Calculated properties

| compound | space group | system | theory | work function [eV] |
|---|---|---|---|---|
| HfPt2 | I4/mmm | (101) surface, 12.7 Å film | r2SCAN | 4.79 |
| La₃Co | Pnma, no. 62 | (001) facet, 16.2 Å thick layer | PBEsol | 2.62 |